According to DFT-r2SCAN, SnMoO$_{4}$ (space group I4$_{1}$md) has a wavelength of the reflectance dip of 740 nm and a reflectivity at the dip of 6 %.
At the DFT-r2SCAN level, WMnRuAl (space group F-43m) shows a mean net atomic charge of W from Bader analysis of 0.40 e, a mean net atomic charge of Mn from Bader analysis of -0.39 e, a mean net atomic charge of Ru from Bader analysis of -1.95 e and a mean net atomic charge of Al from Bader analysis of 1.94 e.
According to DFT-r2SCAN, MnGa (space group R$\bar{3}$m) (remark: metallic, and in good metals electrons carry most of the heat) has a B/G ratio of 1.50, a longitudinal acoustic velocity of 4.69 km/s, a transverse wave speed c$_{T}$ of 2.78 km/s, a mean acoustic wave velocity of 3.08 km/s, a θ$_{D}$ of 376 K and an amorphous limit of the lattice thermal conductivity of 0.96 W/mK.
According to DFT-r2SCAN, CaPt$_{5}$B$_{2}$ (space group Immm) has a B quadrupolar coupling constant C$_{Q}$ (absolute value) of 1.48 MHz and a highest zero-field quadrupole resonance frequency of the B nuclei of 0.751 MHz.